BLYP predicts that V2CrBaO8 in P-3m1 has an electronic density of states near the Fermi level (within about 0.4 eV) of 0.281 states/eV per atom, a spin polarization near E_F of 99.97 % and a largest local magnetic moment (spin contribution) of 1.576 Bohr magnetons.